First-principles data

Ga₃InAs₄ at a strain of +1.1% / VASP (HSE06, coarse mesh) / base-10 logarithm of the direct electron Auger coefficient -30.35 cm⁶/s / log₁₀ C_hhe (direct) -28.20 cm⁶/s / energy offset of the lowest satellite valley (X or L) 0.576 eV